Relaxed structures from a DFT study of Ni on Fe's site in Fe (Im-3m)

They can include metastable forms and reference structures, such as a clean host or a free molecule. Learned potentials proposed many of the starting structures, and made any amorphous part.

A periodic cell (Fe127Ni, net moment 286.2 μB), relaxed in RPBE:
128
Lattice="0 11.4422 0 11.4422 0 0 0 0 -11.4422" pbc="T T T"
Fe 1.439 1.439 -10.022
Fe 4.291 1.432 -10.015
Fe 7.153 1.432 -10.015
Fe 10.004 1.439 -10.022
Fe 1.432 4.291 -10.015
Fe 4.294 4.294 -10.016
Fe 7.149 4.294 -10.016
Fe 10.011 4.291 -10.015
Fe 4.294 7.149 -10.016
Fe 7.149 7.149 -10.016
Fe 1.432 7.152 -10.015
Fe 10.011 7.152 -10.015
Fe 1.439 10.004 -10.022
Fe 4.291 10.011 -10.015
Fe 7.153 10.011 -10.015
Fe 10.004 10.004 -10.022
Ni 0.001 0 -8.584
Fe 2.864 0 -8.584
Fe 5.722 0 -8.584
Fe 8.579 0 -8.584
Fe 0.001 2.864 -8.584
Fe 2.865 2.865 -8.584
Fe 5.722 2.864 -8.584
Fe 8.579 2.865 -8.583
Fe 0.001 5.721 -8.584
Fe 2.864 5.721 -8.584
Fe 5.722 5.721 -8.584
Fe 8.579 5.721 -8.583
Fe 0.001 8.579 -8.584
Fe 2.865 8.578 -8.583
Fe 5.722 8.579 -8.584
Fe 8.579 8.578 -8.584
Fe 4.291 1.432 -7.152
Fe 7.153 1.432 -7.152
Fe 1.432 4.291 -7.152
Fe 4.294 4.294 -7.151
Fe 7.149 4.294 -7.151
Fe 10.011 4.291 -7.152
Fe 4.294 7.149 -7.151
Fe 7.149 7.149 -7.151
Fe 1.432 7.152 -7.152
Fe 10.011 7.152 -7.152
Fe 4.291 10.011 -7.152
Fe 7.152 10.011 -7.152
Fe 1.439 1.439 -7.145
Fe 10.004 1.439 -7.145
Fe 1.439 10.004 -7.145
Fe 10.004 10.004 -7.145
Fe 0.001 0 -5.72
Fe 2.865 0 -5.719
Fe 5.722 0 -5.72
Fe 8.579 0 -5.719
Fe 0.001 2.865 -5.719
Fe 2.87 2.869 -5.714
Fe 5.722 2.865 -5.719
Fe 8.574 2.869 -5.714
Fe 0.001 5.721 -5.72
Fe 2.866 5.721 -5.719
Fe 5.722 5.721 -5.721
Fe 8.578 5.721 -5.719
Fe 0.001 8.578 -5.719
Fe 2.87 8.573 -5.715
Fe 5.722 8.578 -5.719
Fe 8.574 8.574 -5.714
Fe 1.432 1.432 -4.293
Fe 4.294 1.433 -4.29
Fe 7.149 1.433 -4.29
Fe 10.011 1.432 -4.293
Fe 1.434 4.294 -4.29
Fe 4.296 4.295 -4.289
Fe 7.148 4.295 -4.289
Fe 10.01 4.294 -4.29
Fe 1.434 7.149 -4.29
Fe 4.296 7.148 -4.289
Fe 7.148 7.148 -4.289
Fe 10.01 7.149 -4.29
Fe 1.432 10.011 -4.293
Fe 4.294 10.01 -4.29
Fe 7.149 10.01 -4.29
Fe 10.011 10.011 -4.293
Fe 0.001 0 -2.862
Fe 2.864 0 -2.862
Fe 5.722 0 -2.862
Fe 8.579 0 -2.862
Fe 0.001 2.864 -2.862
Fe 2.866 2.865 -2.862
Fe 5.722 2.862 -2.862
Fe 8.578 2.865 -2.862
Fe 0.001 5.721 -2.862
Fe 2.863 5.721 -2.862
Fe 5.722 5.721 -2.862
Fe 8.581 5.721 -2.862
Fe 0.001 8.579 -2.862
Fe 2.866 8.577 -2.862
Fe 5.722 8.58 -2.862
Fe 8.578 8.577 -2.862
Fe 1.432 1.432 -1.432
Fe 4.294 1.433 -1.435
Fe 7.149 1.433 -1.435
Fe 10.011 1.432 -1.432
Fe 1.434 4.294 -1.435
Fe 4.296 4.295 -1.436
Fe 7.148 4.295 -1.436
Fe 10.01 4.294 -1.435
Fe 1.434 7.149 -1.435
Fe 4.296 7.148 -1.436
Fe 7.148 7.148 -1.436
Fe 10.01 7.149 -1.435
Fe 1.432 10.011 -1.432
Fe 4.294 10.01 -1.435
Fe 7.149 10.01 -1.435
Fe 10.011 10.011 -1.432
Fe 0.001 0 -0.005
Fe 2.865 0 -0.006
Fe 5.722 0 -0.005
Fe 8.579 0 -0.005
Fe 0.001 2.865 -0.006
Fe 2.87 2.869 -0.01
Fe 5.722 2.865 -0.006
Fe 8.574 2.869 -0.01
Fe 0.001 5.721 -0.005
Fe 2.866 5.721 -0.006
Fe 5.722 5.721 -0.003
Fe 8.578 5.721 -0.006
Fe 0.001 8.578 -0.006
Fe 2.87 8.573 -0.01
Fe 5.722 8.578 -0.006
Fe 8.574 8.573 -0.01

A periodic cell (Fe127Ni, net moment 286.5 μB), relaxed in RPBE:
128
Lattice="0 11.4422 0 11.4422 0 0 0 0 -11.4422" pbc="T T T"
Fe 1.438 1.438 -10.02
Fe 4.29 1.431 -10.013
Fe 7.152 1.431 -10.013
Fe 10.004 1.438 -10.02
Fe 1.431 4.29 -10.013
Fe 4.294 4.294 -10.014
Fe 7.148 4.294 -10.014
Fe 10.011 4.29 -10.013
Fe 4.294 7.148 -10.014
Fe 7.148 7.148 -10.014
Fe 1.431 7.152 -10.013
Fe 10.011 7.152 -10.013
Fe 1.438 10.004 -10.02
Fe 4.29 10.011 -10.013
Fe 7.152 10.011 -10.013
Fe 10.004 10.004 -10.02
Ni 0 0 -8.582
Fe 2.863 0 -8.582
Fe 5.721 0 -8.582
Fe 8.579 0 -8.582
Fe 0 2.863 -8.582
Fe 2.864 2.864 -8.582
Fe 5.721 2.863 -8.582
Fe 8.578 2.864 -8.582
Fe 0 5.721 -8.582
Fe 2.863 5.721 -8.582
Fe 5.721 5.721 -8.582
Fe 8.579 5.721 -8.582
Fe 0 8.579 -8.582
Fe 2.864 8.578 -8.582
Fe 5.721 8.579 -8.582
Fe 8.578 8.578 -8.582
Fe 4.29 1.431 -7.15
Fe 7.152 1.431 -7.15
Fe 1.431 4.29 -7.15
Fe 10.011 4.29 -7.15
Fe 1.431 7.152 -7.15
Fe 10.011 7.152 -7.15
Fe 4.29 10.011 -7.15
Fe 7.152 10.011 -7.15
Fe 1.438 1.438 -7.144
Fe 10.004 1.438 -7.144
Fe 4.294 4.294 -7.149
Fe 7.148 4.294 -7.149
Fe 4.294 7.148 -7.149
Fe 7.148 7.148 -7.149
Fe 1.438 10.004 -7.144
Fe 10.004 10.004 -7.144
Fe 0 0 -5.718
Fe 2.864 0 -5.717
Fe 5.721 0 -5.719
Fe 8.578 0 -5.717
Fe 0 2.864 -5.717
Fe 2.869 2.869 -5.713
Fe 5.721 2.865 -5.717
Fe 8.573 2.869 -5.713
Fe 0 5.721 -5.719
Fe 2.865 5.721 -5.717
Fe 5.721 5.721 -5.72
Fe 8.578 5.721 -5.717
Fe 0 8.578 -5.717
Fe 2.869 8.573 -5.713
Fe 5.721 8.578 -5.717
Fe 8.573 8.573 -5.713
Fe 1.431 1.431 -4.292
Fe 4.294 1.432 -4.288
Fe 7.148 1.432 -4.288
Fe 10.011 1.431 -4.292
Fe 1.432 4.294 -4.288
Fe 4.295 4.295 -4.287
Fe 7.147 4.295 -4.287
Fe 10.01 4.294 -4.288
Fe 1.432 7.148 -4.288
Fe 4.295 7.147 -4.287
Fe 7.147 7.147 -4.287
Fe 10.01 7.148 -4.288
Fe 1.431 10.011 -4.292
Fe 4.294 10.01 -4.288
Fe 7.148 10.01 -4.288
Fe 10.011 10.011 -4.292
Fe 0 0 -2.861
Fe 2.863 0 -2.861
Fe 5.721 0 -2.861
Fe 8.579 0 -2.861
Fe 0 2.863 -2.861
Fe 2.865 2.865 -2.861
Fe 5.721 2.862 -2.861
Fe 8.578 2.865 -2.861
Fe 0 5.721 -2.861
Fe 2.862 5.721 -2.861
Fe 5.721 5.721 -2.861
Fe 8.58 5.721 -2.861
Fe 0 8.579 -2.861
Fe 2.865 8.578 -2.861
Fe 5.721 8.58 -2.861
Fe 8.578 8.578 -2.861
Fe 1.431 1.431 -1.429
Fe 4.294 1.432 -1.433
Fe 7.148 1.432 -1.433
Fe 10.011 1.431 -1.429
Fe 1.432 4.294 -1.433
Fe 4.295 4.295 -1.434
Fe 7.147 4.295 -1.434
Fe 10.01 4.294 -1.433
Fe 1.432 7.148 -1.433
Fe 4.295 7.147 -1.434
Fe 7.147 7.147 -1.434
Fe 10.01 7.148 -1.433
Fe 1.431 10.011 -1.429
Fe 4.294 10.01 -1.433
Fe 7.148 10.01 -1.433
Fe 10.011 10.011 -1.429
Fe 0 0 -0.003
Fe 2.864 0 -0.004
Fe 5.721 0 -0.002
Fe 8.578 0 -0.004
Fe 0 2.864 -0.004
Fe 2.869 2.869 -0.008
Fe 5.721 2.865 -0.004
Fe 8.573 2.869 -0.008
Fe 0 5.721 -0.002
Fe 2.865 5.721 -0.004
Fe 5.721 5.721 -0.001
Fe 8.578 5.721 -0.004
Fe 0 8.578 -0.004
Fe 2.869 8.573 -0.008
Fe 5.721 8.578 -0.004
Fe 8.573 8.573 -0.008

A periodic cell (Fe127Ni, net moment 268.2 μB), relaxed in PBEsol:
128
Lattice="0 11.1466 0 11.1466 0 0 0 0 -11.1466" pbc="T T T"
Fe 0 0 -11.139
Fe 1.403 1.403 -9.763
Fe 4.179 1.394 -9.754
Fe 6.967 1.394 -9.754
Fe 9.744 1.403 -9.763
Fe 1.394 4.179 -9.754
Fe 4.182 4.182 -9.754
Fe 6.965 4.182 -9.754
Fe 9.753 4.179 -9.754
Fe 1.394 6.967 -9.754
Fe 4.182 6.965 -9.754
Fe 6.965 6.965 -9.754
Fe 9.753 6.967 -9.754
Fe 1.403 9.744 -9.763
Fe 9.744 9.744 -9.763
Fe 4.179 9.753 -9.754
Fe 6.967 9.753 -9.754
Ni 0 0 -8.36
Fe 2.779 0 -8.36
Fe 5.573 0 -8.36
Fe 8.368 0 -8.36
Fe 0 2.779 -8.36
Fe 2.788 2.788 -8.36
Fe 5.573 2.787 -8.36
Fe 8.359 2.788 -8.36
Fe 0 5.573 -8.36
Fe 2.787 5.573 -8.36
Fe 5.573 5.573 -8.36
Fe 8.359 5.573 -8.36
Fe 0 8.368 -8.36
Fe 2.788 8.359 -8.36
Fe 5.573 8.359 -8.36
Fe 8.359 8.359 -8.36
Fe 1.403 1.403 -6.957
Fe 4.179 1.394 -6.966
Fe 6.967 1.394 -6.966
Fe 9.744 1.403 -6.957
Fe 1.394 4.179 -6.966
Fe 4.182 4.182 -6.966
Fe 6.965 4.182 -6.966
Fe 9.753 4.179 -6.966
Fe 1.394 6.967 -6.966
Fe 4.182 6.965 -6.966
Fe 6.965 6.965 -6.966
Fe 9.753 6.967 -6.966
Fe 1.403 9.744 -6.957
Fe 9.744 9.744 -6.957
Fe 4.179 9.753 -6.966
Fe 6.967 9.753 -6.966
Fe 0 0 -5.581
Fe 2.788 0 -5.572
Fe 5.573 0 -5.573
Fe 8.359 0 -5.572
Fe 0 2.788 -5.572
Fe 2.793 2.793 -5.567
Fe 5.573 2.788 -5.572
Fe 8.354 2.793 -5.567
Fe 0 5.573 -5.573
Fe 2.788 5.573 -5.572
Fe 5.573 5.573 -5.573
Fe 8.358 5.573 -5.572
Fe 0 8.359 -5.572
Fe 2.793 8.354 -5.567
Fe 5.573 8.358 -5.572
Fe 8.354 8.354 -5.567
Fe 1.394 1.394 -4.18
Fe 4.182 1.394 -4.178
Fe 6.965 1.394 -4.178
Fe 9.753 1.394 -4.18
Fe 1.394 4.182 -4.178
Fe 4.182 4.182 -4.178
Fe 6.965 4.182 -4.178
Fe 9.752 4.182 -4.178
Fe 1.394 6.965 -4.178
Fe 4.182 6.965 -4.178
Fe 6.965 6.965 -4.178
Fe 9.752 6.965 -4.178
Fe 1.394 9.753 -4.18
Fe 4.182 9.752 -4.178
Fe 6.965 9.752 -4.178
Fe 9.753 9.753 -4.18
Fe 0 0 -2.787
Fe 2.787 0 -2.787
Fe 5.573 0 -2.787
Fe 8.359 0 -2.787
Fe 0 2.787 -2.787
Fe 2.788 2.788 -2.787
Fe 5.573 2.787 -2.787
Fe 8.358 2.788 -2.787
Fe 0 5.573 -2.787
Fe 2.787 5.573 -2.787
Fe 5.573 5.573 -2.787
Fe 8.36 5.573 -2.787
Fe 0 8.359 -2.787
Fe 2.788 8.358 -2.787
Fe 5.573 8.36 -2.787
Fe 8.358 8.358 -2.787
Fe 1.394 1.394 -1.393
Fe 4.182 1.394 -1.395
Fe 6.965 1.394 -1.395
Fe 9.753 1.394 -1.393
Fe 1.394 4.182 -1.395
Fe 4.182 4.182 -1.395
Fe 6.965 4.182 -1.395
Fe 9.752 4.182 -1.395
Fe 1.394 6.965 -1.395
Fe 4.182 6.965 -1.395
Fe 6.965 6.965 -1.395
Fe 9.752 6.965 -1.395
Fe 1.394 9.753 -1.393
Fe 4.182 9.752 -1.395
Fe 6.965 9.752 -1.395
Fe 9.753 9.753 -1.393
Fe 2.788 0 -0.001
Fe 5.573 0 -0.001
Fe 8.359 0 -0.001
Fe 0 2.788 -0.001
Fe 2.793 2.793 -0.006
Fe 5.573 2.788 -0.002
Fe 8.354 2.793 -0.006
Fe 0 5.573 -0.001
Fe 2.788 5.573 -0.002
Fe 5.573 5.573 0
Fe 8.358 5.573 -0.002
Fe 0 8.359 -0.001
Fe 2.793 8.354 -0.006
Fe 5.573 8.358 -0.002
Fe 8.354 8.354 -0.006
